amorphous InGaZnO4 of low density (4.75 g/cm³), O atom (bonded to 1 In and 2 Ga; 3.51 Å from the defect) at interstitial H (charge -1; as H on metal; nearest metals Zn at 1.7 Å, In at 2.1 Å, Zn at 2.9 Å, In at 2.9 Å and Ga at 3.3 Å) by DFT (r2SCAN) (remark: not checked against measurements; a learned potential made the glass; usually not the lowest form at this charge; without the cell's charged background, about 0.2 eV higher per unit of positive charge; with the core hole its sign may differ) → initial-state O 1s core-level binding energy shift relative to the O average in the defect-free film 0.12 eV, defect-induced initial-state shift in the O 1s binding energy of the same atom -0.03 eV